Ge(100)-(2×1) with one OH and one H on each dimer, all OH on the same side of the dimer row, recoil ejection of GeH from the surface, individual trajectory after a 8.223 eV surface-normal kick toward the vacuum on GeH as a whole, linked to the slab by 3 Ge–Ge bonds, its Ge located 2.12 Å below the uppermost atom, 1.28 nm² cell at 0 K by r²SCAN molecular dynamics → magnetization integrated over the atomic spheres of the GeH at 124.71 fs 0.22 Bohr magnetons, magnetization integrated over the atomic spheres of the GeH at 154.81 fs 0.33 Bohr magnetons, magnetization integrated over the atomic spheres of the GeH at 187.88 fs 0.32 Bohr magnetons